When In$_{4}$Ga$_{2}$AlP$_{7}$ (R3m, rhombohedral) is calculated with DFT-PBEsol, the calculated widest gap near the Fermi level is 0.720 eV and the calculated gap between filled and empty levels is 0.720 eV. When the ordered Mg$_{0.5}$Hg$_{0.5}$S (11-20) surface (R-3m, rhombohedral) (5.9 Å film) is calculated with PET-OMat-S+D3(BJ) (machine-learned potential), the surface energy is 0.52 J/m². We ran DFT-HSE06 on the (110) surface of CdTe (Pnma) (7.9 Å film) and found that its electron affinity is 3.51 eV. In experiments on CdTe (zinc blende, F-43m), the electron affinity is 4.28 eV (300 K). When Cd substituting for Al (13-fold site) in TiFe2Al5 (I4/mmm) (1 in 20) is calculated with WC (remark: doubtful: it includes the strain energy of another functional's geometry), the substitution energy is 1.07 eV. When substitutional Nb in hcp Ag (2.78% Nb) is calculated with DFT-HSE06, the density of states within about 0.4 eV of the Fermi level is 0.320 states/eV per atom. When N at the S position (next to 2 Ag and 2 Ga) in AgGa$_{2}$S$_{3}$I (Cm, monoclinic) (1 in 15) is calculated with HISS (remark: doubtful), the calculated widest gap near the Fermi level is 1.280 eV. We ran DFT-HSE06 on the (100) surface of BaZnInGa2 (Imm2) (11.3 Å film) and found that its work function is 3.45 eV. When K$_{4}$InBr$_{4}$Cl (I4/m, tetragonal) is calculated with DFT-r2SCAN, the volume is 35.2 Å³ per atom. We ran r²SCAN+D3(BJ)-ATM on Ta at the Cd position in wurtz-stannite Cu$_{2}$CdSiSe$_{4}$ (1 in 4) and found that its net spin moment of the cell is 1.072 μB and its largest spin moment on one atom is 0.696 μB. We ran DFT-r2SCAN on the Nb$_{10}$Ge$_{7}$ (10-10) surface (P-31m, trigonal) (13.4 Å film) and found that its work function is 4.63 eV. When a neutral Ni monovacancy (site 4 of 4) in Sc$_{3}$Ni$_{7}$P$_{4}$ (C2/m, monoclinic) (28-atom cell, from the pure elements) is calculated with DFT (LDA) (remark: doubtful: it includes the strain energy of another functional's geometry), the formation energy is 1.63 eV. When Ir at the Co position (site 2 of 8) in Co$_{4}$Pd$_{3}$ (P3m1, trigonal) (4.17% Ir) is calculated with DFT-r2SCAN, the lattice constant a is 2.653 Å, the lattice constant c is 29.62 Å, the mean distance from the doped site to its 12 nearest neighbours is 2.633 Å and the change in volume per atom is 0.694 %. When the ordered Cd$_{0.75}$Zn$_{0.25}$S$_{0.75}$Te$_{0.25}$ (0 1 0) surface (Cm, monoclinic) (6.2 Å film) is calculated with DFT-PBEsol, the surface energy is 0.31 J/m². When a nanosheet of CoS$_{2}$O$_{6}$F$_{2}$ (P-3, trigonal) (1 layer) is calculated with DFT-HSE06, the magnetic moment is 0.27 μB per atom. We ran DFT (LDA) on a neutral Si antisite on the Cu site (6-fold site) in CaCu$_{6}$Si$_{2}$ (P4/mmm, tetragonal) (36-atom cell, from the pure elements) (remark: doubtful: it includes the strain energy of another functional's geometry) and found that its formation energy is 0.02 eV. We ran DFT-r2SCAN on SrCo$_{2}$PAs (I4mm, tetragonal) and found that its density of states within about 0.2 eV of the Fermi level is 0.575 states/eV per atom, its spin polarisation near the Fermi level is 31.64 % and its largest spin moment on one atom is 0.480 μB. When the (010) surface of Mg2La3Pt2AuIn (Amm2) (13.2 Å film) is calculated with DFT-r2SCAN, the density of states within about 0.2 eV of the Fermi level is 0.773 states/eV per atom. When BaTaRhO$_{6}$ (P312, trigonal) is calculated with DFT-PBEsol, the magnetic moment is 0.22 μB per atom. We ran TM on MgNiSi (Pnma, orthorhombic) (remark: doubtful: it includes the strain energy of another functional's geometry) and found that its formation energy is -0.46 eV per atom. When the ordered K$_{0.5}$Na$_{0.5}$C (0 1 0) surface (Pnma, orthorhombic) (8.2 Å film) is calculated with PET-OMAD-S (machine-learned potential), the surface energy is 0.44 J/m². When Pb substituting for Al (next to 4 Pt) in Pt2CuAl3 (P-4m2) (1 in 12) is calculated with DFT-r2SCAN, the density of states within about 0.4 eV of the Fermi level is 0.377 states/eV per atom. We ran DFT-HSE06 on the SrIn$_{2}$SnO$_{6}$ (11-20) surface (R-3, rhombohedral) (5.5 Å film) and found that its calculated band gap is 3.35 eV. When B at the O position (next to 1 Al and 2 W) in WAlO$_{4}$ (Cmmm, orthorhombic) (12.5% B) is calculated with DFT-r2SCAN, the density of states within about 0.4 eV of the Fermi level is 0.271 states/eV per atom. When a neutral Se antisite on the P site in a sheet of ZnPSeS$_{2}$ (30-atom cell) is calculated with DFT-HSE06 (remark: doubtful: the cell, or its vacuum, may be too small for this result), the calculated widest gap near the Fermi level is 0.279 eV and the calculated gap between filled and empty levels is 0.000 eV.